Calculated properties

intermetallic Fe6CoPt2 [I4/mmm]
functional: r²SCAN
density ρ: 11.41 g/cc
energy relative to competing phases: 44 meV/atom
cohesive energy of the solid: 5.08 eV/atom
DOS(EF): 0.71 per eV per atom

CuTi2O5 (copper titanium oxide) [C2/c]
functional: r2SCAN+U
density ρ: 4.68 g/cc
energy relative to competing phases: 57 meV/atom

Zn2O [I-4m2]
functional: r²SCAN
density ρ: 5.34 g/cc
cohesive energy of the solid: 2.74 eV/atom
DOS(EF): 0.059 per eV per atom

Ca2PtHgAs2 (calcium platinum mercury arsenide) [Pmmn]
functional: r²SCAN
density ρ: 7.50 g/cc
energy relative to competing phases: 53 meV/atom
cohesive energy of the solid: 3.63 eV/atom
DOS(EF): 0.03 per eV per atom

Y2FeS5 [P21]
functional: r2SCAN+rVV10
density ρ: 4.30 g/cc
energy relative to competing phases: 55 meV/atom
cohesive energy of the solid: 5.30 eV/atom
DOS(EF): 0.10 per eV per atom

CaFe8As25 (calcium iron arsenide) [Pm-3]
functional: r²SCAN
density ρ: 6.76 g/cc
cohesive energy of the solid: 3.38 eV/atom
DOS(EF): 0.292 per eV per atom

Pd3V2Se8 (palladium vanadium selenide) [Pbam]
functional: r²SCAN
density ρ: 6.11 g/cc
energy relative to competing phases: 14 meV/atom
cohesive energy of the solid: 3.81 eV/atom

Ge1 Hg1 Sb2 [I-42d]
functional: r²SCAN
density ρ: 6.80 g/cc
energy relative to competing phases: 70 meV/atom
cohesive energy of the solid: 2.29 eV/atom
DOS(EF): 0.03 per eV per atom

LiY2TaS6 (lithium yttrium tantalum sulfide) [P21/c], spin polarization neglected
functional: r2SCAN+rVV10
density ρ: 4.66 g/cc
cohesive energy of the solid: 5.55 eV/atom

Bi3 F1 O2 S2 [I4mm]
functional: r2SCAN+rVV10
density ρ: 8.19 g/cc
energy relative to competing phases: 13 meV/atom
cohesive energy of the solid: 3.78 eV/atom

B1 P1 Se3 Te1 [P-1]
functional: r2SCAN+rVV10
density ρ: 4.29 g/cc
energy relative to competing phases: 24 meV/atom
cohesive energy of the solid: 3.56 eV/atom

Be1 N4 Sc2 Si1 [P21]
functional: r²SCAN
density ρ: 3.57 g/cc
energy relative to competing phases: 175 meV/atom
cohesive energy of the solid: 6.07 eV/atom